Simulation summary

When indium-doped HfO2, monoclinic P21/c polymorph, 6.25% cation-site substitution, 1.56% of O sites vacant as compensation (clamped to the polar phase's (111) plane at 0% biaxial strain, in its own lowest orientation, one quasi-random Hf30In2O63 cell) is calculated with r2SCAN+rVV10 (remark: not checked against measurements; the monoclinic phase is strongly distorted), the energy referenced to the polar Pca21 film is 39.5 meV per formula unit.
We ran r²SCAN on non-polar orthorhombic HfO2 (space group Pbcn) doped with 12.5 cat.% Ce (clamped to the polar phase's (111) plane at +2% biaxial strain, in its own lowest orientation, one quasi-random Hf28Ce4O64 cell) (remark: not checked against measurements) and found that its energy referenced to the polar Pca21 film is 10.9 meV per formula unit.
We ran HSE06 on r2SCAN+rVV10 geometries on the antipolar Pbca phase of ZrO2 with Mg substituted on 6.25% of the cation sites and 3.12% of the O sites vacant for charge compensation (clamped to the polar phase's (001) plane at 0% biaxial strain, in its own lowest orientation, one quasi-random Zr30Mg2O62 cell) (remark: not checked against measurements; the polar phase is strongly distorted) and found that its energy referenced to the polar Pca21 film is -1.8 meV per formula unit.
We ran LDA on polar orthorhombic (Pca21) Hf0.5Zr0.5O2 with La on 12.5% of the cation sites and compensating vacancies on 3.12% of the O sites (clamped to the polar phase's (111) plane at 0% biaxial strain, in its own lowest orientation, one quasi-random Hf14Zr14La4O62 cell) (remark: not checked against measurements) and found that its energy referenced to the polar Pca21 film is 0.0 meV per formula unit.
When barium-doped Hf0.5Zr0.5O2, monoclinic P21/c polymorph, 6.25% cation-site substitution, 3.12% of O sites vacant as compensation (clamped to the polar phase's (001) plane at -2% biaxial strain, in its own lowest orientation, one quasi-random Hf15Zr15Ba2O62 cell) is calculated with r²SCAN (remark: not checked against measurements), the energy referenced to the polar Pca21 film is -20.0 meV per formula unit.
We ran GGA-PBEsol on tetragonal (P42/nmc) Hf0.5Zr0.5O2 with N on 3.12% of the anion sites and compensating vacancies on 1.56% of the O sites (clamped to the polar phase's (001) plane at -2% biaxial strain, in its own lowest orientation, one quasi-random Hf16Zr16O61N2 cell) (remark: the same calculation in r2SCAN+rVV10 missed its lab check) and found that its energy referenced to the polar Pca21 film is 19.3 meV per formula unit.
When tetragonal (P42/nmc) ZrO2 (clamped to the polar phase's (011) plane at -1% biaxial strain, in its own lowest orientation) is calculated with r²SCAN (remark: the same calculation in r2SCAN+rVV10 missed its lab check), the energy referenced to the polar Pca21 film is 26.2 meV per formula unit.
We ran GGA-PBEsol on strontium-doped Hf0.5Zr0.5O2, monoclinic P21/c polymorph, 3.12% cation-site substitution, 1.56% of O sites vacant as compensation (clamped to the polar phase's (111) plane at +2% biaxial strain, in its own lowest orientation, one quasi-random Zr16Hf15SrO63 cell) (remark: not checked against measurements) and found that its energy referenced to the polar Pca21 film is -12.1 meV per formula unit.
When magnesium-doped HfO2, monoclinic P21/c polymorph, 6.25% cation-site substitution, 3.12% of O sites vacant as compensation (clamped to the polar phase's (111) plane at -2% biaxial strain, in its own lowest orientation, one quasi-random Hf30Mg2O62 cell) is calculated with LDA (remark: not checked against measurements; the monoclinic phase is strongly distorted), the energy referenced to the polar Pca21 film is -0.2 meV per formula unit.
We ran GGA-PBEsol on Sr-substituted polar orthorhombic HfO2 with Sr on 6.25% of cation sites and 3.12% of the O sites vacant to compensate it (clamped to the polar phase's (111) plane at 0% biaxial strain, in its own lowest orientation, one quasi-random Hf30Sr2O62 cell) (remark: not checked against measurements) and found that its energy referenced to the polar Pca21 film is 0.0 meV per formula unit.
We ran r2SCAN+rVV10 on (Al, Nb) co-doped monoclinic HfO2 (P21/c) with 6.25% Al and 6.25% Nb on the cation sites (clamped to the polar phase's (001) plane at 0% biaxial strain, in its own lowest orientation, one quasi-random Hf28Al2Nb2O64 cell) (remark: not checked against measurements) and found that its energy referenced to the polar Pca21 film is -28.5 meV per formula unit.
We ran HSE06 on r2SCAN+rVV10 geometries on lanthanum-doped HfO2, monoclinic P21/c polymorph, 6.25% cation-site substitution, 1.56% of O sites vacant as compensation (clamped to the polar phase's (111) plane at +3% biaxial strain, in its own lowest orientation, one quasi-random Hf30La2O63 cell) (remark: not checked against measurements) and found that its energy referenced to the polar Pca21 film is -28.7 meV per formula unit.
We ran r2SCAN+rVV10 on monoclinic (P21/c) ZrO2 with uncompensated vacancies on 3.12% of the O sites (clamped to the polar phase's (111) plane at 0% biaxial strain, in its own lowest orientation, Zr32O62 cell) (remark: not checked against measurements; the monoclinic phase is strongly distorted) and found that its energy referenced to the polar Pca21 film is 48.3 meV per formula unit.
We ran r²SCAN on polar orthorhombic (Pca21) ZrO2 with Be on 3.12% of the cation sites and compensating vacancies on 1.56% of the O sites (clamped to the polar phase's (001) plane at 0% biaxial strain, in its own lowest orientation, one quasi-random Zr31BeO63 cell) (remark: not checked against measurements) and found that its energy referenced to the polar Pca21 film is 0.1 meV per formula unit.
When the tetragonal (P42/nmc) phase of HfO2 doped with Er on 6.25% of cation sites, with 1.56% of the O sites vacant for charge compensation (clamped to the polar phase's (111) plane at 0% biaxial strain, in its own lowest orientation, one quasi-random Hf30Er2O63 cell) is calculated with GGA-PBEsol (remark: the same calculation in r2SCAN+rVV10 missed its lab check; the tetragonal cell is distorted, and is tetragonal only on average), the energy referenced to the polar Pca21 film is 36.2 meV per formula unit.
When monoclinic (P21/c) HfO2 with Gd on 6.25% of the cation sites and compensating vacancies on 1.56% of the O sites (clamped to the polar phase's (001) plane at -3% biaxial strain, in its own lowest orientation, one quasi-random Hf30Gd2O63 cell) is calculated with GGA-PBEsol (remark: not checked against measurements), the energy referenced to the polar Pca21 film is -27.8 meV per formula unit.
When gallium-doped ZrO2, monoclinic P21/c polymorph, 6.25% cation-site substitution, 1.56% of O sites vacant as compensation (clamped to the polar phase's (001) plane at +1% biaxial strain, in its own lowest orientation, one quasi-random Zr30Ga2O63 cell) is calculated with HSE06 on r2SCAN+rVV10 geometries (remark: not checked against measurements), the energy referenced to the polar Pca21 film is -61.5 meV per formula unit.
We ran LDA on tetragonal (P42/nmc) HfO2 with Sn on 6.25% of the cation sites (clamped to the polar phase's (001) plane at 0% biaxial strain, in its own lowest orientation, one quasi-random Hf30Sn2O64 cell) (remark: the same calculation in r2SCAN+rVV10 missed its lab check; the tetragonal cell is distorted, and is tetragonal only on average) and found that its energy referenced to the polar Pca21 film is 69.2 meV per formula unit.
We ran r²SCAN on scandium-doped HfO2, monoclinic P21/c polymorph, 6.25% cation-site substitution, 1.56% of O sites vacant as compensation (clamped to the polar phase's (001) plane at +2% biaxial strain, in its own lowest orientation, one quasi-random Hf30Sc2O63 cell) (remark: not checked against measurements) and found that its energy referenced to the polar Pca21 film is -94.5 meV per formula unit.
We ran LDA on tetragonal (P42/nmc) ZrO2 with Zn on 3.12% of the cation sites and compensating vacancies on 1.56% of the O sites (clamped to the polar phase's (001) plane at -2% biaxial strain, in its own lowest orientation, one quasi-random Zr31ZnO63 cell) (remark: the same calculation in r2SCAN+rVV10 missed its lab check) and found that its energy referenced to the polar Pca21 film is -14.7 meV per formula unit.
We ran HSE06 on r2SCAN+rVV10 geometries on the tetragonal (P42/nmc) phase of ZrO2 doped with Nd on 6.25% of cation sites, with 1.56% of the O sites vacant for charge compensation (clamped to the polar phase's (111) plane at -2% biaxial strain, in its own lowest orientation, one quasi-random Zr30Nd2O63 cell) (remark: the same calculation in r2SCAN+rVV10 missed its lab check) and found that its energy referenced to the polar Pca21 film is -8.9 meV per formula unit.
We ran r2SCAN+rVV10 on tetragonal (P42/nmc) ZrO2 with Sn on 6.25% of the cation sites (clamped to the polar phase's (111) plane at 0% biaxial strain, in its own lowest orientation, one quasi-random Zr30Sn2O64 cell) (remark: this method missed its lab check) and found that its energy referenced to the polar Pca21 film is 26.1 meV per formula unit.
We ran HSE06 on r2SCAN+rVV10 geometries on Er-substituted polar orthorhombic Hf0.5Zr0.5O2 with Er on 6.25% of cation sites and 1.56% of the O sites vacant to compensate it (clamped to the polar phase's (111) plane at +2% biaxial strain, in its own lowest orientation, one quasi-random Hf15Zr15Er2O63 cell) (remark: not checked against measurements) and found that its energy referenced to the polar Pca21 film is 0.0 meV per formula unit.
We ran LDA on tetragonal (P42/nmc) HfO2 with Y on 12.5% of the cation sites and compensating vacancies on 3.12% of the O sites (clamped to the polar phase's (001) plane at 0% biaxial strain, in its own lowest orientation, one quasi-random Hf28Y4O62 cell) (remark: the same calculation in r2SCAN+rVV10 missed its lab check; the tetragonal cell is distorted, and is tetragonal only on average) and found that its energy referenced to the polar Pca21 film is -0.9 meV per formula unit.